Computed values

| formula | space group | system | theory | remark | result |
|---|---|---|---|---|---|
| amorphous In-Ga-Zn oxide (In:Ga:Zn = 2:1:3) | - | O atom (bonded to 2 In, 1 Ga and 1 Zn; 3.38 Å from the defect) at interstitial H (charge +1; as a hydroxyl; nearest metals Ga at 2.4 Å, Zn at 2.6 Å, Zn at 2.7 Å, In at 2.7 Å and Ga at 3.0 Å) | HSE06 on r2SCAN geometries | such values missed their lab check; a learned potential made the glass | oxygen-17 quadrupolar coupling C_Q 2.96 MHz |
| monocation [Cu(C6H8N3O2)(H2O)4]⁺ in water solution | - | octahedral, doublet, ligand bound by 1 amine N and 1 ring N, protonated at ring N; ligand, in any protonation state: L-histidinate | ωB97M-V/SMD//B3LYP-D4 with no outer waters | - | Cu–N(ring) Wiberg bond index 0.27; Wiberg bond order of the Cu–N(amine) bond 0.26; lowest Cu–OH2 Wiberg bond index 0.06; max Wiberg BO for Cu–aqua bonds 0.15 |
| 4H-SiC | - | defect pair of magnesium incorporated on the silicon sublattice and magnesium incorporated on the silicon sublattice, hexagonal and quasi-cubic Si sites, net spin 3 μB at charge -1 and 2 μB at charge -2, metastable configuration at charge -2 | DFT (r2SCAN) | the spin is unsure; the pair isn't bound at some charges; such values missed their lab check | structural relaxation energy of the q = -1 state from the atomic positions of the q = -2 state 0.18 eV; mean number of phonons emitted (Huang–Rhys factor) on relaxing in charge state -1 from the charge -2 geometry 2.5; effective phonon energy ħΩ in charge state -1, along the -1/-2 configuration coordinate 50 meV; structural relaxation energy of the q = -2 state from the atomic positions of the q = -1 state 0.24 eV; mean number of phonons emitted (Huang–Rhys factor) on relaxing in charge state -2 from the charge -1 geometry 3.5; effective phonon energy ħΩ in charge state -2, along the -1/-2 configuration coordinate 54 meV |
| TiSi2 | Cmcm | dissolved Mn, rich limits set by the pure elements or spontaneous vacancies, ignoring other compounds | PBEsol on r2SCAN geometries | the same calculation in r2SCAN missed its lab check; this route is in doubt | equilibrium activation energy for diffusion by the Ti vacancy mechanism, relative to its most stable site (Ti-rich limit) 9.68 eV; equilibrium activation energy for diffusion by the Ti vacancy mechanism, relative to its most stable site (Si-rich limit) 5.44 eV |
| bare RuO2(110) | - | ordered monolayer of the carboxylic acid C5H10O2 (R-COOH → RCOO* + H*, R = butyl, H* on a surface anion), 5.1 molecules per nm², 2 per cell | BEEF-vdW on rev-vdW-DF2 geometries | this kind of calculation missed its lab check; r2SCAN+rVV10's magnetism here may be an artefact; such changes were mostly too negative; not every molecule is bonded to the surface; protons moved, so the layer isn't quite the equation's product; without spin, though the layer may be magnetic | work-function modification Δϕ due to the coating -1.25 eV |
| NH2 adsorbed on Ge(111), with one H on each top Ge atom | - | coverage 0.80 per nm², reacted: NH3 (with H from the surface, unbound) | r2SCAN+rVV10 | not checked against measurements; other products may be lower | E_ads for reactive adsorption from the gas phase (negative if exothermic) -1.85 eV |
| amorphous In-Ga-Zn oxide (In:Ga:Zn = 4:2:3) | - | hydroxyl's O at interstitial H (charge +1) | r2SCAN with a full core hole | such values missed their lab check; a learned potential made the glass; some sites aren't minima in HSE06; some sites include a lasting rearrangement of the glass | site-averaged O K-edge XANES centroid (24 sites, range 528–548 eV, broadening 1 eV, aligned to the experimental ZnO peak) 539.35 eV; centroid energy Ec of the O K-edge X-ray absorption spectrum (integration window 528–548 eV, 1 eV broadening, measured ZnO peak as energy calibrant, smallest value for 24 sites) 538.97 eV; spectral centre of mass of the O K-edge absorption (528 to 548 eV, 1 eV smearing, calibrated using the measured peak of ZnO, maximum among 24 sites) 539.71 eV; site-to-site variation (1σ) in the O K-edge XAS centroid energy across 24 sites 0.20 eV; O K-edge XAS centroid (528–548 eV, 1 eV broadening, calibrated to the measured ZnO peak), averaged over the 6 sites bonded to 2 In and 1 Zn 539.47 eV |
| AlTiN2 | I41/amd | sulfur in an interstitial position, S replaces N and the displaced N goes off-lattice (lowest-energy site), neighbours 3 Al/3 Ti/2 N | DFT (r2SCAN) | - | ħω_min of the three S normal modes (frozen host) 49 meV; ħω_2 of S in the frozen host (ω1 ≤ ω2 ≤ ω3) 52 meV; highest vibrational mode energy ħω of S (host atoms fixed) 58 meV |
| polar orthorhombic HfO2 | Pca21 | defect pair of yttrium incorporated on the hafnium sublattice and tantalum incorporated on the hafnium sublattice, defect charge +1, electron spin 1/2, point symmetry ~C1 | DD-PBE0 on HSE06 geometries | the electron may be partly the host's own | sum of Hf atomic spin populations -0.04 electrons; sum of O atomic spin populations 1.04 electrons; sum of Ta atomic spin populations 0.00 electrons; sum of Y atomic spin populations 0.00 electrons |
| a free-standing (101) film of 8 cation layers cut from polar orthorhombic (Pca21) ZrO2 | - | polar axis c, with 1 × (NH2⁻ added on the positive face and H⁺ added on the negative face) per 37 Å² cell | PBEsol on r2SCAN+rVV10 geometries | not checked against measurements; the bare film is only metastable | NH3 adsorption energy per pair of charges placed on the faces, relative to the clean slab (negative if exothermic) -2.307 eV |
| NbSi2 | P6222 | La migration by the vacancy mechanism, on Si's site, paired with a vacancy of Si | DFT (r2SCAN) | not checked against measurements | solute–vacancy binding energy (positive = attractive) 2.77 eV |
| bimolecular gas-phase insertion step SiF2 + W(CH3)6 → W(SiF2CH3)(CH3)5 | - | - | ωB97X-D3(BJ) | - | r(W–C) of the reacting bond in the first reactant 2.13 Å; Mayer bond order of the first reactant's reacting tungsten–carbon bond 1.09; q(W) (Hirshfeld, reactant 1) 0.64 e |
| AlH3(N(CH3)3) adsorbed on Ru(0001) precovered with 3.1 Me-amd per nm² | - | 1.59 nm² cell, Me-amd: N,N'-dimethylacetamidinate | rev-vdW-DF2 | this method missed its lab check on clean surfaces | E_ads (negative if bound) -2.24 eV |
| (100) HfF4 surface | - | reaction Hf* + 4 F* + en(g) → Hf vacancy + HfF4(en)(g) (en = ethylenediamine) at a top Hf atom (originally bonded to 6 F), 1.52 nm² slab cell | rev-vdW-DF2//r2SCAN+rVV10 | not checked against measurements | overall reaction energy per atom removed 0.91 eV |
| amorphous In-Ga-Zn oxide (In:Ga:Zn = 2:1:2) | - | Zn atom (bonded to 4 O; 2.75 Å from the defect) at an O vacancy (charge +2; the missing O was bonded to 3 In and 1 Zn; nearest metals Zn at 2.0 Å, In at 2.2 Å, In at 2.6 Å, Zn at 2.8 Å and In at 3.2 Å) | HSE06 on r2SCAN geometries | such values missed their lab check; a learned potential made the glass | electric quadrupole interaction constant C_Q(⁶⁷Zn) -27.6 MHz |
| hexagonal La2O3 | - | defect pair of strontium incorporated on the lanthanum sublattice and silicon incorporated on the lanthanum sublattice, charge -2, C1 symmetry, local vibrational mode: the 2nd highest of 2, mainly a stretch of O-Si | DFT (r2SCAN) | the structure may be metastable in r2SCAN | mode kinetic energy fraction on O at 1.72 Å from the defect's Si 0.56; kinetic energy distribution (KED) fraction for the Si atom in the defect 0.35; inclination to the c axis of the motion of the silicon atom in the defect 55 deg |
| C | Fd-3m | interstitial Fe, charge +2, no free-carrier scattering, 1e20 defects/cm³ | PBEsol (partly with r2SCAN force constants) + T-matrix and Boltzmann transport | the same calculation in r2SCAN missed its lab check on dopants that give free carriers; from a small supercell, whose images affect the defect strongly | 300 K lattice thermal conductivity with phonon MFPs boundary-limited to 20 nm 54.5 W m-1 K-1; 300 K lattice thermal conductivity with phonon MFPs boundary-limited to 100 nm 115 W m-1 K-1; 300 K lattice thermal conductivity with phonon MFPs boundary-limited to 1000 nm 172 W m-1 K-1 |
| TaSi2 | P6222 | chlorine in an interstitial position, a further low-energy defect structure, host Si shifted out of lattice positions, 5 Si and 2 Ta around the Cl atom, which lies 0.87 Å from the closest ideal Si site | r2SCAN+rVV10 on rescaled r2SCAN geometries | not checked against measurements | site energy relative to the r2SCAN minimum, Cl surrounded by 6 Si and 2 Ta with displaced host Si, ZPE-uncorrected 0.06 eV |
| amorphous In-Ga-O with In:Ga = 1:5 | - | Ga atom (bonded to 4 O; 3.67 Å from the defect) at an O vacancy (charge 0; the missing O was bonded to 1 In and 2 Ga; nearest metals In at 1.8 Å, Ga at 1.8 Å, Ga at 3.0 Å, Ga at 3.1 Å and Ga at 3.5 Å) | HSE06 on r2SCAN geometries | such values missed their lab check; a learned potential made the glass; the sign means little, as η is near 1 | ⁷¹Ga quadrupolar coupling constant C_Q 19.9 MHz |
| α-cristobalite SiO2(101) with 4.9 single silanols per nm² | - | etch step (*O)3SiF + HF(g) + H2O(g) → (*O)2SiF2 + *OH + H2O(g) (HF breaking the Si-O back bond, with H2O as the proton's relay; biaxially strained by -2%), 1.57 nm² cell | r2SCAN+rVV10 | this method missed its lab check on barriers | E_act (adsorbed reactants → TS) 1.30 eV; relative TS energy (separated reactants = 0) -0.05 eV; reverse activation energy relative to the adsorbed products 0.46 eV |
| amorphous indium aluminum zinc oxide (In:Al:Zn = 3:1:2 in atomic ratio) with interstitial hydrogen | - | mean of the values at the individual sites | HISS | a learned potential made the glass; not checked against measurements; in r2SCAN it would probably ionise first at some sites | lowest single-jump barrier, M–H → M′–H, charge -1 0.80 eV |
| the reaction Mo((CH3)3CN)2(N(CH3)2)2(g) + 4 SiH3Cl(g) → MoSi2(s) + (CH3)3CNH2(g) + CH3C(CH2)CH3(g) + 2 CH3NCH2(g) + 2 SiCl2(g) + 13/2 H2(g) + 1/2 N2(g) | - | - | ωB97M-V with measured sublimation enthalpies and rev-vdW-DF2's formation energy of the solid | this method missed its lab check | reaction enthalpy at 298 K 1.48 eV |
| a-Al2O3 (7.2 F/nm²) | - | C atom (bonded to 3 H and C) of intact adsorbed Pt(MeCp)Me3, adsorbate coverage of 0.90 per nm² | r2SCAN+rVV10 | one small patch, and a learned potential made the glass; the surface is metastable, as it has a lower form | C-H bond distance 1.09 Å; d_C-C 1.49 Å; vertical distance above the highest heavy atom of the adsorbate-free surface 0.9 Å |
| zinc-blende AlAs | F-43m | Ge on As's site, charge +1, 2 unpaired electrons, no free-carrier scattering, 1e20 defects/cm³ | r2SCAN + T-matrix and Boltzmann transport | this method missed its lab check on dopants that give free carriers; the defect's scattering is probably a little low; leaves out scattering by the defect's spin or reorientation; rough, as its electronic state depends on the k-points; sensitive to a small gap between the defect's levels | phonon thermal conductivity at 300 K with defect-induced force-constant changes but no mass difference 34.0 W m-1 K-1 |